Simulation summary

We ran r²SCAN+rVV10 on the reaction Hf(NEtMe)4 → Hf(NEtMe)3* + NEtMe* (opening one of the surface's Si-O bonds; Hf(NEtMe)4 = tetrakis(ethylmethylamido)hafnium) on a-SiO2 with 4.1 F/nm² (1.45 nm² supercell) (remark: one patch of a glass that a learned potential made; the slab has a lower form) and found that its dTS(Hf–O) of the bond formed in the reaction is 2.14 Å, its dTS(N–Si) of the bond formed in the reaction is 1.78 Å, its dTS(Hf–N) of the bond cleaved in the reaction is 2.42 Å, its dTS(O–Si) of the bond cleaved in the reaction is 2.26 Å and its lower bound on the magnitude of the imaginary vibrational frequency at the transition state is 64 cm-1.

We ran transition-state theory on rev-vdW-DF2//r²SCAN+rVV10 on the reaction Si-H* + MoO2(acac)2 → Si-MoO2(acac)* + Hacac (MoO2(acac)2 = bis(acetylacetonato)dioxomolybdenum) on Si(100)-(2×1):H with one H per dimer atom (2.36 nm² supercell, gas pressure 10 Pa) (remark: this method missed its lab check on sticking probabilities; with estimated vibrations) and found that its log10 of the net turnover frequency in s⁻¹ at 150 °C, neglecting competing reactions is -18.1, its log10 of the net turnover frequency in s⁻¹ at 250 °C, neglecting competing reactions is -15.1, its log10 of the net turnover frequency in s⁻¹ at 350 °C, neglecting competing reactions is -13.1 and its log10 of the net turnover frequency in s⁻¹ at 450 °C, neglecting competing reactions is -11.6.